compound  theory  remark  result
amorphous Si15Ge12Te38Se35  r2SCAN+rVV10  a learned potential made the glass  mass per unit volume 4.420 g cm⁻³; Young's modulus of elasticity 14.3 GPa; mean coordination number 2.57; average bond length d_avg 2.479 Å; E_form -0.151 eV atom⁻¹
non-crystalline Ge₁₁Se₈₉  r2SCAN with HSE06's shift  a learned potential made the glass  refractive index (1550 nm) 2.549
non-crystalline 66.7SiO₂–16.7K₂O–16.7P₂O₅ (mol%)  DFT (r2SCAN)  a learned potential made the glass  εs 5.07
non-crystalline Ge₃₄S₆₆  a learned potential  -  density (d) 2.555 g cm⁻³; atomic number density 33.56 atoms/nm³; mean coordination number 2.681
non-crystalline Ge₂₀Sb₅Se₄₆Te₂₉  r2SCAN with HSE06's shift  a learned potential made the glass  refractive index (1550 nm) 3.026
non-crystalline Ga₂₅Si₂₅S₂₈Se₂₂  DFT (r2SCAN)  a learned potential made the glass  εs 11.3
non-crystalline 36.4Al₂O₃–45MgO–18.6Ta₂O₅ (mol%)  hybrid DFT (HSE06)  a learned potential made the glass  calculated band gap including tail states 5.29 eV
amorphous Ge35Sb20Te27S18  r2SCAN+rVV10  a learned potential made the glass  mass per unit volume 5.150 g cm⁻³; Young's modulus of elasticity 30.3 GPa; mean coordination number 3.00; average bond length d_avg 2.638 Å; E_form -0.0151 eV atom⁻¹
amorphous As42S58  r2SCAN+D3  a learned potential made the glass  E_form -0.0620 eV atom⁻¹
non-crystalline 50Ta₂O₅–25La₂O₃–25Nb₂O₅ (mol%)  r2SCAN with HSE06's shift  a learned potential made the glass  calculated Tauc optical gap 4.47 eV; refractive index (633 nm) 2.083
amorphous Si69Al31 oxynitride with 50% N  r2SCAN with HSE06's shift  a learned potential made the glass  calculated Tauc optical gap 5.10 eV; refractive index (633 nm) 1.828
a-Zr₅₃Ca₃₄P₁₃  DFT (r2SCAN)  a learned potential made the glass  mass per unit volume 3.957 g cm⁻³; mean coordination number 11.7; average bond length d_avg 3.352 Å; E_form -0.208 eV atom⁻¹
amorphous C95H5 at 3.288 g/cm³  r2SCAN+rVV10  a learned potential made the glass  Young's modulus of elasticity 868 GPa; mean coordination number 3.86; average bond length d_avg 1.527 Å; E_form 0.561 eV atom⁻¹; mean normal stress (positive in compression) 16 GPa
non-crystalline 81.8In₂O₃–18.2ZnO (mol%)  r2SCAN+rVV10  a learned potential made the glass  mass per unit volume 6.667 g cm⁻³; Young's modulus of elasticity 93.3 GPa; mean coordination of the cations 5.45; average bond length d_avg 2.144 Å; E_form -1.74 eV atom⁻¹
non-crystalline Ge₄₀Ga₁₅S₄₅  r2SCAN+D3  a learned potential made the glass  E_form -0.277 eV atom⁻¹
non-crystalline Hf₀.₆₇Si₀.₂₈Al₀.₀₅O₀.₇₉N₀.₇₉  r2SCAN with HSE06's shift  a learned potential made the glass  calculated Tauc optical gap 3.60 eV; refractive index (633 nm) 2.258